Computed values

We ran r²SCAN + Boltzmann transport with a constant relaxation time on SrPdIn4 [Cmcm] (r2SCAN structure, axes a < c < b) (remark: this method missed its lab check on Hall coefficients for a constant mean free path; a component's sign depends on the scattering that is assumed) and found that its ordinary weak-field Hall coefficient at 295 K (negative if electron-like) (field along a) is -0.079 ×10⁻¹⁰ m³/C, its ordinary weak-field Hall coefficient at 295 K (negative if electron-like) (field along b) is 0.200 ×10⁻¹⁰ m³/C, its ordinary weak-field Hall coefficient at 295 K (negative if electron-like) (field along c) is 2.15 ×10⁻¹⁰ m³/C and its ordinary weak-field Hall coefficient at 295 K (negative if electron-like) (averaged over directions) is 0.757 ×10⁻¹⁰ m³/C.

When a Zn atom (neighbours O at 1.90 and 1.96 Å; H at 1.55 Å; nearest metal Zn at 2.98 Å; 1.55 Å from the defect) at an O vacancy holding two H (charge 0; as two H on metals; the missing O was bonded to 3 In and 1 Ga; nearest metals Ga at 1.9 Å, In at 2.3 Å, In at 2.4 Å, In at 2.8 Å and In at 3.6 Å) in InGaZnO4 (amorphous, low density, 5.53 g/cm³) is calculated with HSE06 ΔSCF on r²SCAN geometries (remark: not checked against measurements; a learned potential made the glass; includes a lasting rearrangement of the glass), the core-level Zn 2p binding-energy shift (relative to its element's mean in the defect-free film) is 0.46 eV.

We ran r²SCAN+rVV10 on a free-standing (001) film of 2 cation layers cut from anatase (I41/amd) TiO2 (bare) (remark: not checked against measurements) and found that its surface stress along the cell's 3.77 Å edge (positive if tensile) is -0.76 N/m, its surface stress perpendicular to the cell's 3.77 Å edge (positive if tensile) is 6.43 N/m and its magnitude of the shear surface stress along the cell's 3.77 Å edge is 0.01 N/m.

We ran optB88-vdW//rev-vdW-DF2 on SiHI2* → SiI2* + H* on the Si-terminated Mo3Si(110) surface (remark: not checked against measurements) and found that its reaction energy (each species adsorbed separately) is 0.28 eV.